First-principles data

formula  symmetry  method  onset of direct absorption at 1 per μm [eV]  computed onset above band gap [eV]  onset of direct absorption at 10 per μm [eV]  direct absorption at 589 nm [per μm]  efficiency of an ideal solar cell 0.5 μm thick by direct absorption [%]
Na3Y2AcS6  C2/m  r2SCAN shifted to the HSE06 gap  3.90  0.47  4.09  0.00  0.2